- 4H-CSi, nearest-neighbor S_{C}–V_{Si} pair, 4H polytype, charge -1, spin 1/2, on the hexagonal site of C and the quasi-cubic site of Si, about C1 symmetry, nucleus: S with 3 Si at 2.16 to 2.18 Å, part of the defect, 3.02 Å from the atom with the most spin: DD-PBE0 on HSE06 geometries ³³S quadrupolar coupling constant C_Q 12.0 MHz, atomic spin population (Voronoi partitioning) 0.021 electrons
- cubic C [Fd-3m, #227], nearest-neighbor S_{C}–C_{i} pair, charge +1, spin 1/2, about C1 symmetry, nucleus: S with 5 C at 1.65 to 1.78 Å, part of the defect, 2.79 Å from the atom with the most spin: r2SCAN on HSE06 geometries ³³S quadrupolar coupling constant C_Q 6.39 MHz, atomic spin population (Voronoi partitioning) 0.014 electrons
- Ge, nearest-neighbor S_{Ge}–V_{Ge} pair, at the measured lattice, charge +1, spin 1/2, about Cs symmetry, nucleus: S with 3 Ge at 2.41 Å, part of the defect, 3.95 Å from the atom with the most spin: DD-PBE0 on HSE06 geometries (remark: probably depends on the cell's size; sensitive to the k-mesh) ³³S quadrupolar coupling constant C_Q 21.3 MHz, atomic spin population (Voronoi partitioning) 0.005 electrons
- AlN, nearest-neighbor S_{N}–V_{Al} pair, charge +1, spin 3/2, about Cs symmetry, nucleus: S with 3 Al at 2.26 to 2.30 Å, part of the defect, 2.93 Å from the atom with the most spin: DD-PBE0 on HSE06 geometries (remark: the ground state is unsure) ³³S quadrupolar coupling constant C_Q -3.93 MHz, atomic spin population (Voronoi partitioning) 0.154 electrons